crystal & symmetry & method & remark & result & expt. \\
\hline
Lu$_{2}$Fe$_{14}$Co$_{3}$ intermetallic & R-3m, no. 166 & r²SCAN & - & D$_{calc}$ 8.58 g/cm3; energy relative to competing phases 45 meV per atom; cohesive energy per atom 4.71 eV/atom; total DOS at the Fermi energy 0.49 per eV per atom & - \\
Rb2Cr3Te2S2 & Fmm2 & r²SCAN+rVV10 & - & D$_{calc}$ 4.31 g/cm3; energy relative to competing phases 87 meV per atom; cohesive energy per atom 3.51 eV/atom & - \\
PbAl$_{2}$O$_{4}$ (lead aluminum oxide) & Cm, no. 8 & GGA-PBE & - & D$_{calc}$ 5.45 g/cm3; energy relative to competing phases 39 meV per atom; cohesive energy per atom 5.61 eV/atom & PbAl2O4 (P21): density = 5640 kg/m³ \\
LiPbF$_{3}$ (lithium lead fluoride) & P4mm, no. 99 & HSE & - & computed smallest direct gap 5.45 eV & - \\
Rb$_{2}$Fe$_{2}$O$_{3}$F$_{2}$ & R32, no. 155 & GGA-PBE & - & largest atom-resolved magnetic moment 3.23 μ_B; μ$_{0M}$ 0.00 T; magnetic energy difference ΔE = E$_{other}$ − E$_{FM}$ (lowest-energy other order) -590 meV per magnetic atom & - \\
Nb2AlC MAX phase & P63/mmc & r²SCAN+rVV10 & - & ΔH$_{f}$ -0.60 eV/atom & - \\
Zr$_{2}$I$_{3}$Br & Cm, no. 8 & r²SCANh & - & ΔH$_{f}$ -1.18 eV/atom & - \\
FeThI5Br & Cc & r²SCAN+U & the magnetic order is undecided & total magnetic moment per atom 0.50 Bohr magnetons per atom & - \\